Computed values

formula, space group, theory, result
orthorhombic Cs₃AuSn₄, Pmmn, r²SCAN, Au–Sn nearest-neighbor distance 2.80 Å; Cs–Au nearest-neighbor distance 3.75 Å
tetragonal NiPt₄Au, P4/mmm, r²SCAN, Ni–Pt nearest-neighbor distance 2.60 Å; distance between nearest gold atoms 2.77 Å; distance between nearest platinum atoms 2.77 Å
triclinic C₂₄H₃₈N₆O₄P₂PdS₄, P1̄, r2SCAN+rVV10, N–H nearest-neighbor distance 1.02 Å; H–C nearest-neighbor distance 1.08 Å; N–C nearest-neighbor distance 1.30 Å; C–O nearest-neighbor distance 1.47 Å; P–O nearest-neighbor distance 1.57 Å; C–S nearest-neighbor distance 1.74 Å
rhombohedral SrCaLa₂, R3m, r²SCAN, distance between nearest lanthanum atoms 3.73 Å; distance between nearest calcium atoms 3.96 Å; distance between nearest strontium atoms 3.96 Å
cubic Cs₂LiFeBr₆, Fm3̄m, r2SCAN+U+rVV10, Fe–Br nearest-neighbor distance 2.56 Å; Li–Br nearest-neighbor distance 2.75 Å; Cs–Br nearest-neighbor distance 3.76 Å
tetragonal ZrAsSe, P4/nmm, r²SCAN, distance between nearest arsenic atoms 2.72 Å; Zr–As nearest-neighbor distance 2.82 Å; Zr–Se nearest-neighbor distance 2.88 Å
trigonal PbMgTeO₆, P3̄1c, r²SCAN, Te–O nearest-neighbor distance 1.93 Å; Mg–O nearest-neighbor distance 2.05 Å; Pb–O nearest-neighbor distance 2.20 Å
tetragonal Na₂BeSiS₄, I4̄, r²SCAN, Be–S nearest-neighbor distance 2.12 Å; Si–S nearest-neighbor distance 2.13 Å; Na–S nearest-neighbor distance 2.75 Å